Simulation summary

Q: What does DFT (PBEsol) give for a Nb-for-Ta substitution (Nb(Ta)) (site 2 of 2) in triclinic VTi2Ta3C6 (space group P-1) (site fraction 1/6)?
A: The substitution energy is 0.16 eV.

Task: estimate the DFT (r2SCAN) result for an As-for-Se substitution (AsSe) (site 3 of 3) in hexagonal Mo3NbS2Se6 (space group P-6m2) (site fraction 1/18) (remark: doubtful: it includes the strain energy of another functional's geometry).
Answer: substitution energy 1.54 eV

Q: What does DFT (PBEsol) give for a Ti-for-Cr substitution (TiCr) in tetragonal dichromium boride (Cr2B) (space group I4/mcm) (site fraction 1/16)?
A: The substitution energy is -0.03 eV.

Q: What does DFT (r2SCAN) give for a Sb-for-Nb substitution (SbNb) in A15 IrNb3 (site fraction 1/24)?
A: The substitution energy is 0.74 eV.

Q: What does MS0 give for a vanadium-for-W substitution in tetragonal Mo3WTa (space group I4mm) (site fraction 1/5) (remark: doubtful: it includes the strain energy of another functional's geometry)?
A: The substitution energy is -0.35 eV.

Task: estimate the DFT (r2SCAN) result for W substituting for Cr in BaCrO4 (space group Pnma) (1 in 8) (remark: doubtful: two programs disagree under PBEsol).
Answer: substitution energy -1.35 eV

Q: What does DFT (r2SCAN) give for a Bi-for-Se substitution (BiSe) in trigonal Zn5MgS5Se (space group P3m1) (site fraction 1/4)?
A: The substitution energy is 3.27 eV.

Task: estimate the PET-MAD-S 1.6 (machine-learned potential) result for an Y-for-Rh substitution (YRh) in L12 Rh3Ti (site fraction 1/24).
Answer: substitution energy 1.05 eV

Q: What does DFT (r2SCAN) give for Ca substituting for Li in LiNbO2 (space group P63/mmc) (1 in 8)?
A: The substitution energy is 1.61 eV.

Q: What does DFT (r2SCAN) give for a P-for-Sn substitution (PSn) in kesterite-type CZTSe (site fraction 1/4)?
A: The substitution energy is 1.91 eV.

Task: estimate the r²SCAN+D3(BJ)-ATM+SOC result for a Be-for-Pd substitution (BePd) in cubic palladium diselenide (PdSe2) (space group Pa-3) (site fraction 1/8) (remark: doubtful: it includes the strain energy of another functional's geometry).
Answer: substitution energy 0.36 eV

Q: What does hybrid DFT (HSE06) give for Br substituting for S (site 1 of 5) in Pb4Sn2S5Se (space group Pm) (1 in 20) (remark: doubtful: it includes the strain energy of another functional's geometry)?
A: The substitution energy is 0.44 eV.

Task: estimate the mBEEF result for a Pb-for-In substitution (PbIn) in orthorhombic In2Pt8P (space group Cmmm) (site fraction 1/6) (remark: doubtful: it includes the strain energy of another functional's geometry).
Answer: substitution energy 1.46 eV

Task: estimate the optB86b-vdW result for Al substituting for Cd in NaCuCdS2 (space group P3m1) (1 in 9) (remark: doubtful: it includes the strain energy of another functional's geometry).
Answer: substitution energy -0.16 eV

Q: What does DFT (PBEsol) give for an Er-for-Ta substitution (ErTa) in orthorhombic tantalum pentoxide (Ta2O5) (space group Cmmm) (site fraction 1/12)?
A: The substitution energy is 3.48 eV.

Q: What does DFT-LDA give for a Ge-for-Sb substitution (GeSb) in monoclinic ordered AlAs0.5Sb0.5 (space group C2/m) (site fraction 1/18) (remark: doubtful: it includes the strain energy of another functional's geometry)?
A: The substitution energy is 0.31 eV.

Q: What does MACE-MPA-0 (machine-learned potential) give for a Pb-for-In substitution (PbIn) in trigonal Ga4In2As3Sb3 (space group P31m) (site fraction 1/6)?
A: The substitution energy is 0.73 eV.

Task: estimate the DFT (r2SCAN) result for a Sc-for-Ti substitution (ScTi) in hexagonal titanium monosulfide (TiS) (space group P-6m2) (site fraction 1/18).
Answer: substitution energy -0.35 eV

Q: What does hybrid DFT (HSE06) give for Mg substituting for Ge in GeS2 (space group I-42d) (1 in 10) (remark: doubtful: it includes the strain energy of another functional's geometry)?
A: The substitution energy is 1.57 eV.

Q: What does DFT-LDA give for an As-for-C substitution (AsC) in hexagonal Y2CS (space group P6_3/mmc) (site fraction 1/8) (remark: doubtful: it includes the strain energy of another functional's geometry)?
A: The substitution energy is -1.77 eV.

Q: What does MACE-MPA-0 (machine-learned potential) give for a Zn-for-Ge substitution (ZnGe) in alpha-germanium telluride (space group R3m) (site fraction 1/16)?
A: The substitution energy is -0.22 eV.

Q: What does DFT (r2SCAN) give for Cl substituting for O in CaCuO2 (space group P4/mmm) (1 in 16)?
A: The substitution energy is 2.09 eV.

Task: estimate the DFT (PBEsol) result for a Co-for-Ni substitution (Co(Ni)) (11-fold site) in orthorhombic NiV (space group Pnma) (site fraction 1/16).
Answer: substitution energy -0.10 eV

Q: What does SevenNet-0 (machine-learned potential) give for a N-for-O substitution (NO) (2-fold site) in orthorhombic BaO8Cl2 (space group Fddd) (site fraction 1/32)?
A: The substitution energy is 4.07 eV.